Computed values

At the HSE06 level, an N atom (bonded to 3 Ga at 1.93 to 1.95 Å and 1 Ge at 2.03 Å; bonded to the added Ge; 1.6 Å into the GaN from the interface at the Ga face (0001) of GaN) at a Ga dangling bond (backed by three N) with Ge in place of the Ga (charge 0; 0.6 Å into the GaN from the interface at the Ga face (0001) of GaN) in a stack of Al2SiO5 on GaN(0001) (remark: one small model of the interface) shows a ground-state IAO charge of N of -0.85 e.

At the optB88-vdW//rev-vdW-DF2 level, CH3CH2CH3(ads) → CH3CHCH3(ads) + H(ads) on Al-terminated Ni2Al3(10-11) (remark: the same calculation in rev-vdW-DF2 missed its lab check) shows a transition-state energy relative to the adsorbed reactant of 1.08 eV and a transition-state energy referenced to the vapor-phase reactant of 0.71 eV.

At the r2SCAN + T-matrix and Boltzmann transport level, the Te_Si defect in diamond cubic Si (#227) (1e20 neutral defects per cm³ at 300 K, in the relaxation time approximation) (remark: this method missed its lab check; rough, as its electronic state depends on the k-points; sensitive to a small gap between the defect's levels) shows a phonon frequency at 50% thermal conductivity accumulation of 1.5 THz and a MFP at the 50% point of the phonon thermal conductivity accumulation function of 700 nm.

At the r2SCAN level, an In atom (bonded to 5 O; to 6 O without the defect; 3.96 Å from the defect) at an O vacancy (charge 0; the missing O was bonded to 4 In; nearest metals In at 1.7 Å, In at 2.1 Å, In at 2.1 Å, In at 2.3 Å and Ga at 3.3 Å) in amorphous In-Ga-Zn-O (In:Ga:Zn = 3:2:1) (remark: such values missed their lab check, which had only other elements; a learned potential made the glass) shows a ¹¹⁵In nuclear quadrupole coupling constant (C_Q) of 248 MHz and a η_Q of 0.41.

At the HSE06 ΔSCF on r2SCAN+rVV10 geometries level, a C atom (bonded to H and 2 C; one of 3 alike) of adsorbed RuCp2 (with a ligand detached from its metal) on AlN(10-10) (clean surface) (surface coverage 1.08 nm⁻²) (remark: not checked against measurements; partly dissociated, with a bond stretched by over 18%) shows a core-level C 1s binding-energy shift (relative to C bonded to H, 2 C and Ru in gaseous RuCp2) of -0.48 eV.

At the transition-state theory on HSE06-D3(BJ)//r2SCAN+rVV10 with a ωB97M-V cluster correction level, the etch step (*N)2(*NH)SiH + HF(g) → (*N)2(*NH)SiF + H2(g) (HF replacing H) on β-Si3N4(0001) surface with 6.0 NH2 groups and 6.0 NH groups per nm² (computational cell spanning 1.50 nm² in the surface plane) (remark: r2SCAN+rVV10 missed its lab check on barriers) shows a log10 k (k in s⁻¹, reaction from the adsorbed state, 25 °C) of -18.9, a log10 k (k in s⁻¹, reaction from the adsorbed state, 250 °C) of -5.2 and a log10 k (k in s⁻¹, reaction from the adsorbed state, 600 °C) of 2.2.

According to ωB97X-D3(BJ), Ti(CH3)Cl3 + HN(CH3)2 → Ti(N(CH3)2)Cl3 + CH4 (protonolysis, gas phase) has a ΔS‡(298 K, 1 bar) relative to separated reactants on the singlet surface of -171.4 J/(mol K) and a ZPE(TS) − ΣZPE(isolated reactants) for the singlet path of -4.4 kJ mol⁻¹.

According to HSE06 on r2SCAN geometries, an O atom (bonded to 1 In, 1 Ga and 1 Zn; 2.98 Å from the defect) at an O vacancy (charge 0; the missing O was bonded to 2 In and 1 Ga; nearest metals In at 1.4 Å, In at 2.3 Å, Ga at 2.4 Å, In at 3.1 Å and Zn at 3.2 Å) in a-InGaZnO4 (cooling rate 3 K/ps) (remark: such values missed their lab check; a learned potential made the glass) has a ¹⁷O quadrupole coupling C_Q (eQV_zz/h) of -4.38 MHz.

According to r2SCAN, the Si_Ga–V_As complex in zinc-blende GaAs (lowest-energy configuration for each charge state) (remark: the pair may not be bound) has a relaxation volume at charge +2, Fermi level at the top of the valence band of 4.0 Å^3, a relaxation volume (charge state +2, electron reservoir at the CBM) of 39.4 Å^3, a rate of change of the formation energy with equibiaxial tensile strain in (001), charge +2, Fermi level at the top of the valence band of -21 meV/%, a minimum ∂E_form/∂ε over orientations, uniaxial tension along [110] with lateral relaxation, charge state +2, Fermi level at E_v of -13 meV/% and a maximum strain derivative of the defect formation energy over orientations, uniaxial tension along [110], charge state +2, Fermi level at the VBM of -7 meV/%.

At the r2SCAN level, a suspended (001)-oriented film, 1.14 nm in thickness, of tetragonal TaP (#109) (8 atomic planes, different top and bottom terminations (top: Ta), ordered array of 9 Cl adatoms per nm² on the upper surface) shows a relaxed interlayer distance between layers 1 and 2 from the top of 0.954 Å, a relaxed interlayer distance between layers 2 and 3 from the top of 1.882 Å and a relaxed interlayer distance between layers 3 and 4 from the top of 0.971 Å.

According to rev-vdW-DF2, the band of the symmetric C-H stretch of CH3 bonded to three Ru (2 modes per cell) at the reacting site before the step AlMe2* → AlMe* + Me* (earlier: AlMe3 monomer dissociates at its bond to Me) on clean Ru(0001) (cell covering 1.0 square nanometres) (remark: such values missed their lab check in r2SCAN+rVV10; one Me had left the Al atom beforehand, which the equation doesn't show; other bonds also changed, which the equation doesn't show) has a harmonic vibrational frequency (intensity-weighted average) of 2685 cm^-1.

According to a mean-field microkinetic model on optB88-vdW//rev-vdW-DF2 (worse than guessing on published processes), thermal Ir ALD on Ir(211) with CpIr(C2H4)2 as the precursor and NH3 as the co-reactant (doses: 10 Pa for 2 s then 100 Pa for 10 s, with 5 s purges) (remark: this model missed its lab check; every site acts as a step edge in the model; the precursor already loosens a ligand as it lands; the model has no sink for the precursor's carbon, so any that stays limits growth; self-limited growth, with solid C favoured) has a net number of Ir atoms deposited per unit area per cycle at 100 °C of 0.16 atoms/nm².

According to rev-vdW-DF2, an ordered monolayer of the alcohol C10H5F17O (R-OH → RO* + ½ H2, R = 1H,1H,2H,2H-perfluorodecyl) on bare Rh(111) (2.68 molecules per nm², 1 per cell) (remark: this kind of calculation missed its lab check) has a SAM thickness (uncoated surface's top atom to molecules' top atom, H atoms excluded) of 11.5 Å.

According to HSE06 on r2SCAN+rVV10 geometries, HfO2 (polar orthorhombic Pca2₁) doped with La on 12.5% of the cation sublattice and charge-balanced by vacancies on 3.12% of O sites (epitaxially strained to the (001) plane of the polar phase at 0% biaxial strain, in its own lowest-energy orientation, single Hf28La4O62 SQS) (remark: not checked against measurements) has a total energy relative to the ferroelectric orthorhombic (Pca2_1) film of 0.0 meV per formula unit.

According to r2SCAN+rVV10, h-BN-like Zn0.67Mg0.33O with 12.5% Y and 6.25% compensating vacancies on the cation sublattice, constrained to be planar (fully relaxed, single Zn23Mg16Y6O48 SQS) (remark: the same calculation in HSE06 missed its lab check) has a computed band-gap energy (counting any defect levels) of 1.77 eV.

At the RPBE on r2SCAN geometries level, the K_Au defect in cubic Al2Au (#225) (Δμ_i ≤ 0 and vacancy E_f ≥ 0 as the only bounds on the rich limits, no limits from other compounds) (remark: not checked against measurements) shows a solution energy of K under Au-rich conditions, relative to bulk K of 5.29 eV and a solution energy of K under Al-rich conditions, relative to bulk K of 4.03 eV.

At the HSE06 level, the Zn_Al defect in cubic ordered Ga0.25Al0.75P (#215) (chemically ordered alloy) shows a nearest-neighbour Zn–P distance, charge state -1 of 2.37 Å and a Δr(Zn) from the lattice site, q = -1 of 0.00 Å.

According to LAK on r2SCAN geometries, an O atom (bonded to 3 Ga; 3.72 Å from the defect) at interstitial H (charge +1; as a hydroxyl; nearest metals Zn at 2.5 Å, Ga at 2.5 Å, Ga at 2.6 Å, Zn at 2.6 Å and Ga at 2.7 Å) in amorphous In-Ga-Zn-O (In:Ga:Zn = 1:4:1) (remark: such values missed their lab check; a learned potential made the glass) has a ¹⁷O quadrupole coupling C_Q (eQV_zz/h) of 4.95 MHz.

According to PBEsol on HSE06 geometries, the Mg_Ga–Mn_Ga complex in alpha-GaN (charge +1, spin 1, about Cs symmetry, nucleus: Ga with 4 N at 1.92 to 2.03 Å, 3.2 Å from the atom with the most spin, mean of 2 alike) has a ⁶⁹Ga quadrupolar coupling constant C_Q of 23.6 MHz and a spin density integrated over the atom's Voronoi cell of 0.010 electrons.

At the rev-vdW-DF2 level, a bilayer of ZrSSe (Se-Zr-S from the bottom) on GaSe in AbbA AcB stacking (sites lettered from the bottom, anions in capitals, strained to a common lattice) (remark: not checked against measurements) shows a ΔV (top vacuum − bottom vacuum) of -96.4 mV.

At the DD-PBE0 on HSE06 geometries level, the Y_Hf–Cu_i complex in monoclinic HfO2 (#14) (charge -1, spin 1/2, about C1 symmetry, nucleus: Y with 7 O at 2.17 to 2.33 Å, part of the defect, 3.39 Å from the atom with the most spin) (remark: hardly checked against measurements for such a metal; this charge is never the stable one; the isotropic part lacks core polarization) shows a ⁸⁹Y isotropic hyperfine coupling constant of -0.06 MHz and a ⁸⁹Y dipolar hyperfine coupling constant T (A∥ = A_iso + 2T) of -0.06 MHz.

At the PBE0-D3(BJ)/SMD//B3LYP-D4 with 12 explicit outer waters level, the ionization of [Sn(SO4)(H2O)3] in water to its conjugate base [Sn(SO4)(OH)(H2O)2]⁻ and H⁺ (ligand, in any protonation state: sulfate) (remark: the same calculation in ωB97M-V/SMD missed its lab check; the method's mean absolute error on like measurements is 2.2 log units) shows an acidity constant pK_a at 25 °C of 2.0.

According to LAK on r2SCAN geometries, an O atom (bonded to 4 In; 3.16 Å from the defect) at interstitial H (charge +1; as a hydroxyl; nearest metals Zn at 2.4 Å, Zn at 2.6 Å, In at 2.7 Å, In at 2.9 Å and In at 2.9 Å) in indium zinc oxide (amorphous, 2 In per 1 Zn) (remark: such values missed their lab check; a learned potential made the glass) has a ¹⁷O quadrupole coupling C_Q (eQV_zz/h) of -2.66 MHz.

According to HSE06-D3(BJ)//r2SCAN+rVV10, the reaction O-H* + GaMe3 → O-GaMe2* + CH4 (first ligand exchange) on chlorinated α-Al2O3(0001), with 5.1 terminal Cl and 5.1 bridging OH per nm² (1.37 nm² cell) (remark: not checked against measurements) has a ΔE_ads before reaction (negative if bound) of -0.51 eV.